Calculated properties

Compound	Space group	System	Theory	Result
KGaGeSe2S2	C2	-	HSE06	energy of formation -0.78 eV/atom
HfNbMo3	R3m	on the lattice of TaNbMo3	rev-vdW-DF2	density of states within about 0.2 eV of the Fermi level 0.680 states/eV per atom